Simulation summary

[r²SCAN] zinc-blende AlP (F-43m): highest Γ-point phonon frequency of the simulation cell = 438.4 cm-1
[r²SCAN] SrS2 (I4/mcm, No. 140), P incorporated on the S sublattice, 1/16 substitution: cell parameter a = 6.113 Å, cell parameter along the c axis = 7.763 Å, average distance from the dopant site to its nearest neighbor = 2.101 Å, ΔV/V (per-atom volumes) = 0.547 %